Calculated properties

| Compound | System | Method | Remark | log10(rate/s⁻¹) per free site from the gas at 1 Torr, 300 °C | log10(rate/s⁻¹) per free site from the gas at 1 Torr, 400 °C | log10 k (s⁻¹) for barrier crossing from the adsorbed state, 100 °C | log10 k (s⁻¹) for barrier crossing from the adsorbed state, 200 °C | log10 k (s⁻¹) for barrier crossing from the adsorbed state, 300 °C | log10 k (s⁻¹) for barrier crossing from the adsorbed state, 400 °C |
|---|---|---|---|---|---|---|---|---|---|
| α-cristobalite SiO2(101) with 4.9 single silanols per nm² | reaction O-AlMeCl* + NH3 → O-AlCl(NH2)* + CH4 (co-reactant's ligand exchange; following O-H* + AlMe2Cl → O-AlMeCl* + CH4; the grafted Al is bonded to one O and one OH of the surface), 1.63 nm² cell | transition-state theory on rev-vdW-DF2//r2SCAN+rVV10 | r2SCAN+rVV10 missed its lab check on barriers | 0.7 | 0.8 | -3.7 | -0.5 | 1.6 | 3.1 |